{"formula": "ordered Hf0.5Zr0.5Si", "sg": "Pmc21, orthorhombic", "xc": "DFT-PBE", "electronic density of states near the Fermi level (within about 0.2 eV) [states/eV per atom]": 0.250}
{"formula": "(10-10)-oriented C14 ScMn2 surface", "case": "4.2 Å thick film", "xc": "DFT-PBEsol", "remark": "doubtful", "electronic density of states near the Fermi level (within about 0.2 eV) [states/eV per atom]": 1.244}
{"formula": "Rb2OsBr6", "sg": "Fm-3m, cubic", "xc": "DFT-r2SCAN", "electronic density of states near the Fermi level (within about 0.2 eV) [states/eV per atom]": 0.568, "spin polarisation near the Fermi level [%]": -100, "largest local magnetic moment (spin contribution) [μB]": 1.234}
{"formula": "(001)-oriented theta-CuGa2 surface", "case": "11.5 Å thick film", "xc": "DFT (LDA)", "electronic density of states near the Fermi level (within about 0.2 eV) [states/eV per atom]": 0.386}
{"formula": "Ru", "case": "film, in (0001) orientation,, t ≈ 9 Å, outermost Ru atoms replaced with Rh", "xc": "DFT-r2SCAN", "electronic density of states near the Fermi level (within about 0.2 eV) [states/eV per atom]": 1.198}
{"formula": "(111)-oriented fcc Cu surface", "case": "8.3 Å thick film", "xc": "DFT-PBEsol", "electronic density of states near the Fermi level (within about 0.2 eV) [states/eV per atom]": 0.333}
{"formula": "AuIn2", "sg": "P4/nmm", "xc": "r2SCAN+rVV10", "electronic density of states near the Fermi level (within about 0.2 eV) [states/eV per atom]": 0.379}
{"formula": "(001)-oriented TaNb2 surface", "sg": "Fmmm, orthorhombic", "case": "21.1 Å thick film", "xc": "DFT-PBEsol", "electronic density of states near the Fermi level (within about 0.2 eV) [states/eV per atom]": 1.389}
{"formula": "HfW", "sg": "Pm-3m", "xc": "DFT-PBE", "electronic density of states near the Fermi level (within about 0.2 eV) [states/eV per atom]": 1.532, "average Fermi velocity [10⁵ m/s]": 5.112}
{"formula": "CuZnSTe", "sg": "R3m", "xc": "DFT-PBEsol", "electronic density of states near the Fermi level (within about 0.2 eV) [states/eV per atom]": 0.386, "average Fermi velocity [10⁵ m/s]": 4.853}
{"formula": "(010)-oriented Hf2TiC3 surface", "sg": "Immm, orthorhombic", "case": "6.8 Å thick film", "xc": "DFT-r2SCAN", "electronic density of states near the Fermi level (within about 0.2 eV) [states/eV per atom]": 0.156}
{"formula": "TiRuGe", "case": "film, in (001) orientation,, slab thickness of about 12 Å, indexed in the ordered cell, Ti atoms nearest the surface replaced with Si", "xc": "DFT-PBEsol", "electronic density of states near the Fermi level (within about 0.2 eV) [states/eV per atom]": 0.484}
{"formula": "fluorite-type NiSi2", "xc": "DFT-r2SCAN", "electronic density of states near the Fermi level (within about 0.2 eV) [states/eV per atom]": 0.277, "average Fermi velocity [10⁵ m/s]": 6.839}
{"formula": "(110)-oriented FePtGa2 surface", "sg": "P4/mmm, tetragonal", "case": "6.3 Å thick film", "xc": "DFT (LDA)", "remark": "doubtful", "electronic density of states near the Fermi level (within about 0.2 eV) [states/eV per atom]": 1.057}
{"formula": "rutile MoO2", "sg": "P42/mnm", "xc": "DFT-PBE", "electronic density of states near the Fermi level (within about 0.2 eV) [states/eV per atom]": 0.414, "spin polarisation near the Fermi level [%]": 34.69, "largest local magnetic moment (spin contribution) [μB]": 1.568}
{"formula": "(111)-oriented L12-ordered Au3Ag surface", "case": "4.7 Å thick film", "xc": "AM05", "electronic density of states near the Fermi level (within about 0.2 eV) [states/eV per atom]": 0.284}
{"formula": "Si2CGe", "sg": "P3m1", "case": "(11-20) surface, 8.6 Å film", "xc": "DFT-PBE", "electronic density of states near the Fermi level (within about 0.2 eV) [states/eV per atom]": 0.190}
{"formula": "TaGe2", "case": "(0001) film, about 9 Å thick, with W for the outermost Ta", "xc": "DFT-r2SCAN", "remark": "doubtful: the average over energy may be far from the value at the Fermi level itself, and can even change the other way", "electronic density of states near the Fermi level (within about 0.2 eV) [states/eV per atom]": 0.542}
{"formula": "Fe", "sg": "Fm-3m", "xc": "DFT (LDA)", "remark": "doubtful", "electronic density of states near the Fermi level (within about 0.2 eV) [states/eV per atom]": 1.546, "average Fermi velocity [10⁵ m/s]": 3.906}
{"formula": "(001)-oriented MnP-type NiSi surface", "case": "5.5 Å thick film", "xc": "DFT (LDA)", "electronic density of states near the Fermi level (within about 0.2 eV) [states/eV per atom]": 0.564}
{"formula": "Fe3NiSi2", "sg": "Amm2", "xc": "DFT-r2SCAN", "electronic density of states near the Fermi level (within about 0.2 eV) [states/eV per atom]": 0.426, "spin polarisation near the Fermi level [%]": -19.60, "largest local magnetic moment (spin contribution) [μB]": 2.239}
{"formula": "(010)-oriented PdSe2 surface", "sg": "Pa-3, cubic", "case": "6.3 Å thick film", "xc": "DFT-PBEsol", "electronic density of states near the Fermi level (within about 0.2 eV) [states/eV per atom]": 0.261}
{"formula": "(11-20)-oriented HfTaC2 surface", "sg": "R-3m, rhombohedral", "case": "6.4 Å thick film", "xc": "DFT-PBEsol", "electronic density of states near the Fermi level (within about 0.2 eV) [states/eV per atom]": 0.429}
{"formula": "Fe2CoNi", "sg": "Cm", "case": "(010) surface, 7.5 Å film", "xc": "DFT-PBE", "electronic density of states near the Fermi level (within about 0.2 eV) [states/eV per atom]": 0.963, "spin polarisation near the Fermi level [%]": -68.58, "largest local magnetic moment (spin contribution) [μB]": 2.903}
{"formula": "(11-20)-oriented MoRu surface", "sg": "P-6m2, hexagonal", "case": "5.5 Å thick film", "xc": "DFT-r2SCAN", "electronic density of states near the Fermi level (within about 0.2 eV) [states/eV per atom]": 1.036}
{"formula": "TaNb3", "sg": "Fm-3m", "case": "(110) surface, 11.7 Å film", "xc": "WC", "electronic density of states near the Fermi level (within about 0.2 eV) [states/eV per atom]": 1.444}
{"formula": "BaHg", "sg": "Pm-3m", "case": "(110) surface, 14.4 Å film", "xc": "DFT-r2SCAN", "electronic density of states near the Fermi level (within about 0.2 eV) [states/eV per atom]": 0.758}
{"formula": "(010)-oriented TiNbMo2 surface", "sg": "Imm2, orthorhombic", "case": "4.4 Å thick film", "xc": "DFT-PBE", "electronic density of states near the Fermi level (within about 0.2 eV) [states/eV per atom]": 1.292}
{"formula": "(001)-oriented cubic ZrN surface", "case": "11.5 Å thick film", "xc": "DFT-PBE", "electronic density of states near the Fermi level (within about 0.2 eV) [states/eV per atom]": 0.341}
{"formula": "(0001)-oriented hcp Ni surface", "sg": "P63/mmc, hexagonal", "case": "4.0 Å thick film", "xc": "DFT (LDA)", "electronic density of states near the Fermi level (within about 0.2 eV) [states/eV per atom]": 1.921, "spin polarisation near the Fermi level [%]": -80.25, "largest local magnetic moment (spin contribution) [μB]": 0.633}
{"formula": "(110)-oriented MnCuInAl surface", "sg": "P4mm, tetragonal", "case": "6.3 Å thick film", "xc": "DFT-PBE", "electronic density of states near the Fermi level (within about 0.2 eV) [states/eV per atom]": 0.626, "largest local magnetic moment (spin contribution) [μB]": 3.271}
{"formula": "(11-20)-oriented TaInSe2 surface", "sg": "P-6m2, hexagonal", "case": "10.2 Å thick film", "xc": "DFT-PBEsol", "remark": "doubtful", "electronic density of states near the Fermi level (within about 0.2 eV) [states/eV per atom]": 0.428}